At the CCSD(T)//PBE0-D3(BJ) level, the gas-phase reaction B(OEt)3 + HF → BF(OEt)2 + EtOH (remark: not checked against measurements) shows a ΔH(298 K) of reaction of -7.9 kJ/mol.
At the r2SCAN-D4/SMD//B3LYP-D4 level, the aqueous cleavage of the Ge-O bond of Ge(OH)2F-OGe(OH)3 (a cluster model of GeO2) by HF with H3O⁺ (3 further explicit waters, etchant at 1 mol/L, its parts already together, associative path) (remark: this method missed its lab check) shows a relative Gibbs energy of the pre-reactive complex (25 °C, separated reactants as zero) of 6.9 kJ/mol, a free energy of the Ge–F bond-forming transition state TS1 relative to the isolated reactants at 25 °C of 20.9 kJ/mol, a free-energy difference at 25 °C (first intermediate, an adduct, minus separated reactants) of -1.6 kJ/mol, a relative free energy of the second transition structure (H transfer) at 25 °C, with the sum of the isolated reactants set to zero of -2.7 kJ/mol, a ΔG(IM2) relative to isolated reactants (adduct, T = 25 °C) of -0.4 kJ/mol and a Gibbs free energy of the product complex relative to the separated reactants at 25 °C of -8.3 kJ/mol.
At the HSE06 on r2SCAN geometries level, an O atom (neighbours Zn at 1.89 Å (which has 4 O), Zn at 1.92 Å (4 O), Zn at 1.96 Å (4 O), Zn at 2.04 Å (5 O); 3.36 Å from the defect) at an O vacancy (charge +2; the missing O was bonded to 4 Zn; nearest metals Zn at 1.7 Å, Zn at 2.1 Å, Zn at 2.9 Å, Zn at 2.9 Å and Zn at 3.0 Å) in amorphous indium-zinc oxide (1:5 In:Zn) (remark: such values missed their lab check; a learned potential made the glass) shows a ¹⁷O quadrupolar coupling constant C_Q of 1.54 MHz and a quadrupole asymmetry parameter η of 0.87.
At the LAK on r2SCAN geometries level, an O atom (bonded to 3 In and 1 Zn; 2.60 Å from the defect) at an O vacancy holding one H (charge +1; as H on metal; the missing O was bonded to 1 In and 2 Zn; nearest metals Zn at 1.8 Å, In at 2.2 Å, Zn at 2.3 Å, In at 2.8 Å and Ga at 3.1 Å) in melt-quenched amorphous InGaZnO4 (quench rate 270 K/ps) (remark: such values missed their lab check; a learned potential made the glass; includes a lasting rearrangement of the glass) shows a ¹⁷O quadrupolar coupling constant C_Q of 1.81 MHz.